First-principles data

| Compound | Symmetry | Case | Functional | Remark | Result | experiment |
|---|---|---|---|---|---|---|
| monoclinic FeNiS4 | P2/m | - | DFT (LDA) | - | bulk modulus 159 GPa | - |
| Bi3SbTe6 | Cm | sheet, 1 layer | rVV10 | doubtful: it includes the strain energy of another functional's geometry | E_form -0.09 eV atom⁻¹ | - |
| rhombohedral BiF4Rb | R-3m | - | DFT-PBEsol | - | V/N 18.2 Å³/atom | - |
| CdI2-type HfS2 | - | isolated sheet, 3 layers thick | r2SCAN+rVV10 | - | theoretical energy gap 1.42 eV | bulk HfS2 (P-3m1): band gap = 1.9 eV |
| AlCl3 | C2/m | sheet, 5 layers | PBE+D3(BJ) | - | ionisation energy 7.75 eV | - |
| CoNiSi4 | R-3m | (11-20) surface, 5.7 Å film | DFT-PBE | - | vacuum work function 4.88 eV | - |
| trigonal HgSSeZn | P3m1 | - | DFT-PBEsol | - | V/N 23.9 Å³/atom | - |
| Cu2InGaO4 | P-3m1 | - | DFT-PBE | doubtful | εs 10.4 | - |
| rhombohedral Li9N2P | R-3m | - | WC | - | hole conductivity effective mass (directional harmonic mean) 1.122 mₑ | - |
| Zr2Pt2GeSi | R3m | (11-20) surface, 8.7 Å film | DFT-PBEsol | doubtful: the gap is so narrow that the bands may be crossed or inverted | theoretical energy gap 0.06 eV | - |
| orthorhombic Ba2I2O | Ibam | - | MACE-MPA-0 (machine-learned potential) | - | Voigt–Reuss–Hill shear modulus 10.29 GPa; modulus of elasticity (Hill average) 26.91 GPa; νH 0.307 | - |
| trigonal GeSSe | P3m1 | isolated sheet, 2 layers thick | RPBE+D3 | doubtful | vacuum work function 5.42 eV | - |